With RPBE, we obtain for the (130) GaN₂Zr₄ surface (space group Cmcm) an adsorption energy of whole N2 in RPBE of -1.71 eV.